First-principles data

crystal; space group; theory; DOS near EF (about ±0.4 eV) [states/eV per atom]
Ta3IrNi2; P4/mmm; HISS; 0.659